Calculated properties

gaseous SnH2(OH2), name: aquadihydridotin
functional: ωB97X-D3(BJ)
Hirshfeld atomic charge of Sn: 0.13 e
stockholder (Hirshfeld) charge on each H atom attached solely to the central Sn: -0.16 e
Hirshfeld charge on the aqua ligand: 0.19 e

gaseous Sn(vinyl)⁻, triplet, anion of: vinyltin
functional: ωB97X-D3(BJ)
Hirshfeld atomic charge of Sn: -0.56 e
Hirshfeld partial charge on the CH=CH2 group: -0.44 e
Hirshfeld spin population on the Sn atom: 1.78
sum of Hirshfeld atomic spin populations over the vinyl ligand: 0.22

gaseous SnEt⁺, singlet, cation of: ethyltin
functional: ωB97X-D3(BJ)
Hirshfeld atomic charge of Sn: 0.94 e
Hirshfeld (stockholder) charge of the coordinated ethyl group: 0.05 e

gaseous SnF4(NCMe), name: (acetonitrile)tetrafluorotin
functional: ωB97X-D3(BJ)
Hirshfeld atomic charge of Sn: 0.85 e
per-atom F Hirshfeld charge: -0.28 e
Hirshfeld charge on the acetonitrile ligand: 0.28 e

gaseous SnF, name: tin monofluoride
functional: ωB97X-D3(BJ)
Hirshfeld atomic charge of Sn: 0.33 e
Hirshfeld atomic charge of F: -0.33 e
Hirshfeld spin population on the Sn atom: 0.95
Hirshfeld spin population on the F atom: 0.05

gaseous SnHCl2⁺, singlet, cation of: dichlorohydridotin
functional: ωB97X-D3(BJ)
Hirshfeld atomic charge of Sn: 0.91 e
Hirshfeld atomic charge of H: 0.05 e
per-atom Cl Hirshfeld charge: 0.02 e

gaseous SnH2(CF3)⁻, singlet, anion of: dihydrido(trifluoromethyl)tin
functional: ωB97X-D3(BJ)
Hirshfeld atomic charge of Sn: -0.21 e
per-atom H Hirshfeld charge: -0.18 e
trifluoromethyl group charge (Hirshfeld): -0.44 e

gaseous SnEt3Cl, name: chlorotriethyltin
functional: ωB97X-D3(BJ)
Hirshfeld atomic charge of Sn: 0.51 e
Hirshfeld charge q(Et) of each ethyl ligand: -0.08 e
Hirshfeld atomic charge of Cl: -0.27 e

gaseous Sn(nBu)Cl2⁺, singlet, cation of: butyldichlorotin
functional: ωB97X-D3(BJ)
Hirshfeld atomic charge of Sn: 0.73 e
Hirshfeld charge on the butyl ligand: 0.40 e
per-atom Cl Hirshfeld charge: -0.06 e

gaseous SnMe(OH)3⁺, doublet, cation of: trihydroxo(methyl)tin
functional: ωB97X-D3(BJ)
Hirshfeld atomic charge of Sn: 0.94 e
methyl ligand charge (Hirshfeld): 0.33 e
Hirshfeld charge per hydroxo ligand: -0.09 e
Hirshfeld spin population on the Sn atom: 0.12
Hirshfeld spin population ρ<sub>s</sub>(CH₃): 0.66
Hirshfeld N<sub>α</sub> − N<sub>β</sub> for each hydroxo ligand: 0.07

gaseous SnMe3(OSiH3)⁺, doublet, cation of: trimethyl(siloxo)tin
functional: ωB97X-D3(BJ)
Hirshfeld atomic charge of Sn: 0.76 e
least positive partial charge on a single methyl ligand from Hirshfeld population analysis: 0.06 e
highest Hirshfeld charge on any one methyl ligand: 0.28 e
Hirshfeld charge on the siloxo ligand: -0.17 e
Hirshfeld spin population on the Sn atom: 0.14
lowest net spin N<sub>α</sub> − N<sub>β</sub> on one Me ligand (Hirshfeld partitioning): 0.04

gaseous SnCl3(OCH2CF3)⁻, doublet, anion of: trichloro(2,2,2-trifluoroethoxo)tin
functional: ωB97X-D3(BJ)
Hirshfeld atomic charge of Sn: 0.41 e
lowest Hirshfeld partial charge on any Cl atom: -0.35 e
most positive Hirshfeld charge on a single Cl atom: -0.30 e
Hirshfeld charge on the 2,2,2-trifluoroethoxo ligand: -0.42 e
Hirshfeld spin population on the Sn atom: 0.45
min. Hirshfeld spin on one Cl atom: 0.09